Calculated properties

## diamond cubic Si in Fd-3m, Co on Si's site, charge 0, spin 1/2, about C3v symmetry, nucleus: Si with 4 Si at 2.36 to 2.38 Å, 5.92 Å from the atom with the most spin, mean of 6 alike
r2SCAN on HSE06 geometries results
remark: not fully relaxed; may be spin-contaminated; the isotropic part lacks core polarization
Si-29 contact hyperfine constant: 3.47 MHz
anisotropic HF interaction constant b for ²⁹Si (defined by A∥ = a + 2b): 1.32 MHz